Simulation summary

r2SCAN+rVV10 gives the etch step (*Ge)3GeBr + H2O(g) → (*Ge)3Ge(OH) + HBr(g) (H2O replacing Br) on Ge(111), with one Br on each top Ge atom (1.25 nm² cell) (remark: this method missed its lab check on barriers) an intrinsic activation energy (relative to the adsorbed reactant) of 1.28 eV, a transition-state energy relative to the separated reactants of 1.12 eV, an activation energy of the reverse reaction, measured from the adsorbed products of 0.77 eV and an overall energy barrier, desorption included (largest energy rise from any state to any later state) of 1.28 eV. RPBE//r2SCAN+rVV10 predicts that the reaction Si-H* + Al(OMe)3 → Si-Al(OMe)2* + MeOH (ligand exchange on a hydrogen-ended surface) on H/Si(100)-(2×1) with one H at each end of every dimer (lateral cell size 1.18 nm²) (remark: not checked against measurements) has an Ea (from the adsorbed state) of 0.81 eV, a transition-state energy relative to the separated reactants of 1.14 eV, a reverse barrier height measured from the adsorbed product state of 0.73 eV and an overall activation energy (maximum energy increase from any state to any later state, including desorption) of 1.14 eV. HSE06-D3(BJ)//r2SCAN+rVV10 with a CCSD(T) cluster correction gives the etch step (*O)2SiF2 + HF(g) + HF(g) → (*O)SiF3 + *OH + HF(g) (HF breaking the Si-O back bond, with a second HF as the proton's relay; once the site has reacted with 1 HF) on α-cristobalite SiO2(101) surface with 4.9 NH2 groups per nm² (1.63 nm² slab model) (remark: r2SCAN+rVV10 missed its lab check on barriers; a higher saddle may lie on the way; the surface is metastable, as it has a lower form) an energy barrier from the adsorbed reactants to the transition state of 1.65 eV, a transition-state energy relative to the separated reactants of 0.42 eV and an activation energy of the reverse reaction starting from the adsorbed products of 0.98 eV. HSE06-D3(BJ)//r2SCAN+rVV10 predicts that the etch step (*N)2(*NH)SiH + H2O(g) → (*N)2(*NH)Si(OH) + H2(g) (H2O replacing H) on β-Si3N4(0001) at 6.0 Si-H/nm² plus 6.0 NH/nm² (1.50 nm² slab model) (remark: r2SCAN+rVV10 missed its lab check on barriers) has an energy barrier from the adsorbed reactants to the transition state of 1.79 eV, a transition-state energy relative to the separated reactants of 1.41 eV, an activation energy of the reverse reaction starting from the adsorbed products of 2.42 eV and an overall activation energy (maximum energy rise from any state to any later state, desorption included) of 1.79 eV.